DFT results

| formula | symmetry | case | method | work function φ [eV] |
|---|---|---|---|---|
| (100)-oriented tetragonal MnPdSi2Y surface | I-4m2 | 6.0 Å slab | optB88-vdW | 4.06 |
| (010)-oriented orthorhombic Al4HfNi2Y surface | Amm2 | 8.1 Å slab | DFT (r2SCAN) | 4.18 |